Computed values

Compound	Space group	Functional	Heat of formation [eV atom⁻¹]	measured
ZnSrPF	P4/nmm	r²SCAN	-2.12	-
ordered Sr0.5Ca0.5As	P-62m	r²SCAN+rVV10	-1.29	-
langbeinite-type Cr3Mg2Rb2O12	-	r²SCAN+rVV10	-2.29	-
ordered LiMgHg0.5Cd2.5	P4/mmm	r²SCAN	-0.18	-
Pt2Cs3Ge2Br	Cmcm	r²SCAN	-0.82	-
AlRe3Ti4	Im-3m	r²SCAN	-0.48	-
Gd2S3-type Y2O3	-	r²SCAN	-3.77	Y2O3 (Ia-3): formation enthalpy -1907 kJ/mol (298 K)
VKBr6	I-4	r²SCAN+rVV10	-1.03	-
LiSbP2Se6	P21/c	r²SCAN+rVV10	-0.38	-
In2WN4	Fd-3m	r²SCAN	-0.17	-
ordered InSe0.75S0.25	R3m	r²SCAN+rVV10	-0.66	-
KBe2C2O6F	R3	r²SCAN	-2.17	-
Al3Ni2La	P6/mmm	r²SCAN	-0.59	-
BiRbCs2F6	P21/c	r²SCAN	-2.84	-
AlGaAcH	P3m1	r²SCAN	-0.54	-
PbHgF6	R-3	r²SCAN+rVV10	-1.93	-
In3Ti	Cmmm	r²SCAN	-0.17	-
Cs2Cr2O7	Cm	r²SCAN	-2.02	Cs2Cr2O7 (phase not stated): formation enthalpy -499.24 kcal/mol (298 K)
Ba3GeO	Pm-3m	r²SCAN	-1.48	-
LaPbKCl6	P-6	r²SCAN+rVV10	-2.30	-
NbGaCl7	Immm	r²SCAN+D4	-1.49	-
Pd3Ni3Ge2Si	P-62m	DFT-LDA	-0.58	-
ZnRb2I4	P21/m	r²SCAN+rVV10	-1.30	-
ordered Hf0.5Ti0.5B2	P6/mmm	r²SCAN	-1.08	-